Simulation summary

adsorbate-free buckled-dimer Si(100)-p(2×2) surface, one impact of a neutral 50 eV Ar atom, incident at 55° from the normal, on a line that passes 1.52 Å from Si 0.7 Å below the top and 1.34 Å from Si 1.4 Å below the top, slab at 0 K, at the moment of the greatest force on the projectile | r2SCAN meta-GGA (remark: not checked against measurements; one trajectory, not a mean) | potential energy (relative to the slab at rest and the projectile far away) 22.29 eV
reconstructed amorphous SiO₂ with F, one impact of a neutral 25 eV Kr atom, 0° incidence (along the normal), aimed 0.1 Å from the top Si atom, passing an F 0.8 Å above the top at 0.89 Å and an Si 0.4 Å below the top at 0.10 Å, slab temperature 0 K, at the time the force on the projectile peaks | r2SCAN meta-GGA (remark: not checked against measurements; one trajectory, not a mean; a learned potential made the glass) | potential energy (relative to the slab at rest and the projectile far away) 11.06 eV
β-Si₃N₄ (0001) face with 6.0 Si–H/nm² plus 6.0 NH/nm², one impact of a neutral 25 eV Ar atom, 0° incidence (along the normal), aimed 0.1 Å from the top Si atom, passing an H 1.0 Å above the top at 0.90 Å and an Si 0.1 Å below the top at 0.10 Å, slab temperature 0 K, at the time the force on the projectile peaks | PBEsol on r²SCAN geometries (remark: not checked against measurements; one trajectory, not a mean) | potential energy (relative to the slab at rest and the projectile far away) 13.95 eV
freestanding 1L h-BN, one impact of a neutral 5 eV F atom, incident along the normal, aimed at a point 0.1 Å from the highest B atom, on a line that passes 0.10 Å from B at the top and 1.38 Å from N at the top, slab at 0 K, at the moment of the greatest force on the projectile | r²SCAN+rVV10 on r²SCAN geometries (remark: not checked against measurements; one trajectory, not a mean) | potential energy (relative to the slab at rest and the projectile far away) 3.23 eV
bare Si0.5Ge0.5(100), with buckled dimers (p(2×2)), one impact of a neutral 35 eV Ar atom, incident along the normal, aimed at a point 0.1 Å from the middle of the widest gap between the top atoms, on a line that passes 0.51 Å from Ge 2.9 Å below the top and 1.52 Å from Ge 4.3 Å below the top, slab at 0 K, at the moment of the greatest force on the projectile | PBEsol on r²SCAN geometries (remark: not checked against measurements; one trajectory, not a mean) | potential energy (relative to the slab at rest and the projectile far away) 19.81 eV
Mo(110), with half a layer of O in threefold hollows (2×1), one impact of a neutral 50 eV Ar atom, incident at 55° from the normal, on a line that passes 1.28 Å from O 1.1 Å above the top and 1.56 Å from Mo at the top, slab at 0 K, at the moment of the greatest force on the projectile | RPBE on r²SCAN geometries (remark: not checked against measurements; one trajectory, not a mean) | potential energy (relative to the slab at rest and the projectile far away) 12.79 eV
uncovered W(100) substrate, one impact of a neutral 25 eV He atom, 0° incidence along the surface normal, b = 1.81 Å and b = 1.89 Å for two top-layer W atoms, T_s = 0 K, when the projectile feels the largest force | RPBE on r²SCAN geometries (remark: not checked against measurements; one trajectory, not a mean) | potential energy (relative to the slab at rest and the projectile far away) 24.01 eV
chlorinated monoclinic HfO2(-111), with 2.3 terminal Cl and 6.9 bridging Cl per nm², one impact of a neutral 50 eV Ar atom, incident along the normal, aimed at a point 0.1 Å from the middle of the widest gap between the top atoms, on a line that passes 0.14 Å from O 0.6 Å below the top and 1.89 Å from Hf 0.1 Å below the top, slab at 0 K, at the moment of the greatest force on the projectile | r2SCAN meta-GGA (remark: not checked against measurements; one trajectory, not a mean) | potential energy (relative to the slab at rest and the projectile far away) 20.10 eV
bare amorphous Al2O3, one impact of a neutral 25 eV Ar atom, incident along the normal, on a line that passes 0.83 Å from O 1.5 Å below the top and 1.21 Å from Al 1.9 Å below the top, slab at 0 K, at the moment of the greatest force on the projectile | r²SCAN+rVV10 on r²SCAN geometries (remark: not checked against measurements; one trajectory, not a mean; a learned potential made the glass) | potential energy (relative to the slab at rest and the projectile far away) 8.48 eV